Computed values

Formula; Symmetry; System; Theory; Remark; Result
(001)-oriented Ti11NiO24 surface; C2/m; -; r²SCAN; -; "H2O adsorption energy at a metal or metalloid cation site -0.94 eV; NH3 adsorption energy at a metal or metalloid cation site -1.12 eV; E_ads(H2O) − E_ads(NH3) on a metal or metalloid ion 0.18 eV"
(011)-oriented Nb2Ti2AuRbO10 surface; P21/m; on: cation; r²SCAN; -; "H2O adsorption energy at a metal or metalloid cation site -0.81 eV; NH3 adsorption energy at a metal or metalloid cation site -1.02 eV; E_ads(H2O) − E_ads(NH3) on a metal or metalloid ion 0.21 eV"
(01-12)-oriented Cr5O12 surface; R-3; on: cation; r2SCAN+U; -; "H2O adsorption energy at a metal or metalloid cation site -1.48 eV; NH3 adsorption energy at a metal or metalloid cation site -1.87 eV; E_ads(H2O) − E_ads(NH3) on a metal or metalloid ion 0.39 eV"
(20-1)-oriented Ti7MnO16 surface; P21/m; on: cation; r²SCAN; -; "H2O adsorption energy at a metal or metalloid cation site -0.98 eV; NH3 adsorption energy at a metal or metalloid cation site -1.48 eV; E_ads(H2O) − E_ads(NH3) on a metal or metalloid ion 0.50 eV"
ScVO4; P-1; (01-1) surface, on: cation; r²SCAN; -; "H2O adsorption energy at a metal or metalloid cation site -1.60 eV; NH3 adsorption energy at a metal or metalloid cation site -1.60 eV; E_ads(H2O) − E_ads(NH3) on a metal or metalloid ion -0.01 eV"
(01-12)-oriented ferric molybdate surface; R-3; on: cation; r2SCAN+U; -; "H2O adsorption energy at a metal or metalloid cation site -1.07 eV; NH3 adsorption energy at a metal or metalloid cation site -1.36 eV; E_ads(H2O) − E_ads(NH3) on a metal or metalloid ion 0.28 eV"
(3-1-24)-oriented OsNi13O14 surface; R-3; on: cation; r2SCAN+U; -; H2O adsorption energy at a metal or metalloid cation site -0.97 eV
(100)-oriented Ti3O4 surface; C2/m; on: cation; r2SCAN+U; with the H2O split; H2O adsorption energy at a metal or metalloid cation site -0.88 eV
(100)-oriented titanium dioxide surface; C2/m; on: cation; r2SCAN+U; -; "H2O adsorption energy at a metal or metalloid cation site -1.40 eV; NH3 adsorption energy at a metal or metalloid cation site -1.28 eV; E_ads(H2O) − E_ads(NH3) on a metal or metalloid ion -0.12 eV"
La4NiO8; Cmmm; (110) surface; r2SCAN+U; with the H2O split; "H2O adsorption energy at a metal or metalloid cation site -1.46 eV; E_ads(CO) − E_ads(H2O) on a metal or metalloid ion 1.07 eV"
(110)-oriented Ga2SiO5 surface; Pnnm; on: cation; r²SCAN; with the H2O split; "H2O adsorption energy at a metal or metalloid cation site -1.30 eV; E_ads(H2O) − E_ads(NH3) on a metal or metalloid ion 0.26 eV"
(013)-oriented Th2S3-type titanium(III) oxide surface; -; -; r2SCAN+U; with the H2O split; "H2O adsorption energy at a metal or metalloid cation site -0.88 eV; E_ads(H2O) − E_ads(NH3) on a metal or metalloid ion 0.17 eV"
CdTi5Nb6O26; P2/m; (001) surface, on: cation; r²SCAN; -; "H2O adsorption energy at a metal or metalloid cation site -0.77 eV; NH3 adsorption energy at a metal or metalloid cation site -0.92 eV; E_ads(H2O) − E_ads(NH3) on a metal or metalloid ion 0.15 eV"
(010)-oriented W2FeAgO8 surface; P2/c; on: cation; r2SCAN+U; -; "H2O adsorption energy at a metal or metalloid cation site -1.00 eV; NH3 adsorption energy at a metal or metalloid cation site -1.26 eV; E_ads(H2O) − E_ads(NH3) on a metal or metalloid ion 0.26 eV"
(01-12)-oriented Mo3Rh2O12 surface; R-3; on: cation; r²SCAN; -; "H2O adsorption energy at a metal or metalloid cation site -1.74 eV; NH3 adsorption energy at a metal or metalloid cation site -2.38 eV; E_ads(H2O) − E_ads(NH3) on a metal or metalloid ion 0.64 eV"
Y2GaRhW2O12; P21; (103) surface, on: cation; r²SCAN; -; "H2O adsorption energy at a metal or metalloid cation site -1.61 eV; NH3 adsorption energy at a metal or metalloid cation site -2.01 eV; E_ads(H2O) − E_ads(NH3) on a metal or metalloid ion 0.40 eV"
(10-10)-oriented wurtzite beryllium oxide surface; -; -; r²SCAN; -; "H2O adsorption energy at a metal or metalloid cation site -1.13 eV; NH3 adsorption energy at a metal or metalloid cation site -1.17 eV; E_ads(H2O) − E_ads(NH3) on a metal or metalloid ion 0.05 eV"
Cu3Ga2IrO6; P63/mcm; (10-10) surface; r²SCAN; with the H2O split; "H2O adsorption energy at a metal or metalloid cation site -1.02 eV; E_ads(CO) − E_ads(H2O) on a metal or metalloid ion 0.54 eV"
(312)-oriented Mo4Zn2LiRb3O16 surface; I-42d; on: cation; r²SCAN; -; "H2O adsorption energy at a metal or metalloid cation site -1.18 eV; NH3 adsorption energy at a metal or metalloid cation site -1.33 eV; E_ads(H2O) − E_ads(NH3) on a metal or metalloid ion 0.14 eV"
CaGe2O5; P-1; (110) surface; r²SCAN; -; "H2O adsorption energy at a metal or metalloid cation site -0.89 eV; NH3 adsorption energy at a metal or metalloid cation site -0.92 eV; E_ads(H2O) − E_ads(NH3) on a metal or metalloid ion 0.02 eV"
(100)-oriented nickel dichromate surface; Pa-3; -; r2SCAN+U; -; "H2O adsorption energy at a metal or metalloid cation site -0.92 eV; NH3 adsorption energy at a metal or metalloid cation site -1.36 eV; E_ads(H2O) − E_ads(NH3) on a metal or metalloid ion 0.44 eV"
(20-1)-oriented Mo2Ba3O8 surface; C2; -; r2SCAN+U; -; "H2O adsorption energy at a metal or metalloid cation site -0.88 eV; NH3 adsorption energy at a metal or metalloid cation site -0.65 eV; E_ads(H2O) − E_ads(NH3) on a metal or metalloid ion -0.23 eV"
V2Mo3O12; Pbcn; (100) surface, on: cation; r2SCAN+U; -; "H2O adsorption energy at a metal or metalloid cation site -1.03 eV; NH3 adsorption energy at a metal or metalloid cation site -1.44 eV; E_ads(H2O) − E_ads(NH3) on a metal or metalloid ion 0.41 eV"
Cu3VO4; C222; (001) surface; r2SCAN+U; -; "H2O adsorption energy at a metal or metalloid cation site -0.68 eV; CO adsorption energy at a metal or metalloid cation site -1.32 eV; E_ads(CO) − E_ads(H2O) on a metal or metalloid ion -0.64 eV"